Simulation summary

At the r2SCAN+rVV10 level, an unsupported (011) nanosheet comprising 8 cationic layers of m-HfO$_2$ (P21/c) (5 H$_2$O adsorbed on each surface per 37 Å² cell) (remark: not checked against measurements; some molecules are loosely bound and turn easily; sensitive to the arrangement of H) shows an absolute difference in E$_{vac}$ between the top and bottom surfaces of 0.02 eV and a change in ionization potential relative to the bare film (from the bulk VBM, averaged over both surfaces) of -0.90 eV. At the r2SCAN+rVV10 level, an unsupported (111) nanosheet comprising 5 cationic layers of m-Hf$_{0.5}$Zr$_{0.5}$O$_2$ (P21/c) (Hf and Zr on alternating planes, each surface covered with 4 H$_2$O per 49 Å² cell) (remark: not checked against measurements; sensitive to the arrangement of H) shows an absolute difference in E$_{vac}$ between the top and bottom surfaces of 0.12 eV and a change in ionization potential relative to the bare film (from the bulk VBM, averaged over both surfaces) of -0.93 eV. At the PBEsol on r2SCAN+rVV10 geometries level, a substrate-free alpha-Al$_2$O$_3$ film (R-3c corundum) with (0001) orientation and 8 layers of cations (indexed in a 4.8 × 4.8 × 13.0 Å basis, double-sided H$_2$O adsorption, 3 per side per 20 Å² cell) (remark: not checked against measurements; sensitive to the arrangement of H) shows an absolute difference in E$_{vac}$ between the top and bottom surfaces of 0.01 eV. At the r2SCAN on r2SCAN+rVV10 geometries level, a free-standing (112)-oriented anatase TiO$_2$ film (I41/amd, 6 cation layers thick) (3 HF adsorbed on each surface per 29 Å² cell) (remark: not checked against measurements; some molecules are loosely bound and turn easily; sensitive to the arrangement of H) shows an absolute difference in E$_{vac}$ between the top and bottom surfaces of 0.01 eV. At the LDA on r2SCAN+rVV10 geometries level, an unsupported (-201) thin film of β-phase (C2/m) Ga$_2$O$_3$ with a thickness of 6 cation layers (2 HF adsorbed per side per 45 Å², (2×1) surface unit cell, indices of the 12.2 × 3.0 × 5.8 Å bulk cell) (remark: not checked against measurements; sensitive to the arrangement of H) shows an absolute difference in E$_{vac}$ between the top and bottom surfaces of 0.00 eV. At the r2SCAN on r2SCAN+rVV10 geometries level, a freestanding (100)-oriented tetragonal ZrO$_2$ (P42/nmc) thin film with a thickness of 8 cation layers (indexed in a 3.6 × 3.6 × 5.2 Å basis, double-sided HF adsorption, 1 per side per 37 Å² cell) (remark: not checked against measurements; sensitive to the arrangement of H) shows an absolute difference in E$_{vac}$ between the top and bottom surfaces of 0.00 eV. According to r2SCAN+rVV10, a free-standing (100) film of 8 cation layers cut from rock salt (Fm-3m) MgO (2×2 cell, with 2 NH3 taken up on each face per 35 Å² cell) (remark: not checked against measurements; sensitive to the arrangement of H) has an absolute difference in E$_{vac}$ between the top and bottom surfaces of 0.00 eV and a change in ionization potential relative to the bare film (from the bulk VBM, averaged over both surfaces) of -1.91 eV.